Cd at the Σ9 (221)[1-10] symmetric tilt grain boundary in fcc Al, substituting for Al 3.9 Å from the boundary plane, one solute atom per 0.96 nm² | r²SCAN (remark: this method missed its lab check) | segregation energy relative to a substitutional site in bulk Al (negative = favorable segregation) -0.04 eV